Simulation summary

At the HISS level, substitutional Sb on a threefold-coordinated Si site with three Si neighbors near the Al$_{2}$O$_{3}$/Si(001) interface (0.9 Å into the Si from interface 1, the upper (001) face of Si against Al2O3) (remark: one site in one model; not checked against measurements) shows a passivation reaction energy (negative if exothermic) exchanging atoms with rhombohedral Sb and Si (Fermi level at mid-gap of Si) of -0.73 eV.